1. Fe₂Pb in P6₃/mmc: PBEsol formation energy 0.6 eV per atom
2. SiSn in Pm3̄m: optB88-vdW (remark: doubtful: it includes the strain energy of another functional's geometry) formation energy 0.5 eV per atom
3. Hf₃N₈Si₃ in C2: PET-OMat-S (machine-learned potential) formation energy -1.2 eV per atom
4. Cu₂Mg₃O₅ in I4/mmm: SevenNet-l3i5 (machine-learned potential) formation energy -1.8 eV per atom
5. CaCdSn₂ in Amm2: PBEsol formation energy -0.3 eV per atom
6. N₃TaW₂ in I4/mmm: PET-OMat-S (machine-learned potential) formation energy -0.3 eV per atom
7. SSe₃W₂ in P3̄m1, P-3m1 order with 5% unlike pairs: rev-vdW-DF2 formation energy -0.7 eV per atom
8. ScBiRu2O6 in R3: r2SCAN+rVV10 formation energy -1.7 eV per atom
9. GeSi₅ in P6̄m2: AM05 (remark: doubtful: it includes the strain energy of another functional's geometry) formation energy 0.0 eV per atom
10. PtPb3Se3Te in P4/mmm: MS2 (remark: doubtful: it includes the strain energy of another functional's geometry) formation energy -0.1 eV per atom
11. AgAlCdSc in F4̄3m: PET-OMat-S (machine-learned potential) formation energy -0.2 eV per atom
12. CInNTi in P4/mmm: PBE formation energy 0.1 eV per atom
13. PtSSe₃Zr in P3m1: PBE+D3(BJ) formation energy -0.9 eV per atom
14. Sc4Se3Te3 in P2/m: PET-OMAD-S+D3(BJ) (machine-learned potential) formation energy -1.4 eV per atom
15. SrTi3O6 in P4/mmm: vdW-DF-cx (remark: doubtful: it includes the strain energy of another functional's geometry) formation energy -3.0 eV per atom
16. MgCdCu4O6 in Cm: PBEsol (remark: doubtful) formation energy -0.9 eV per atom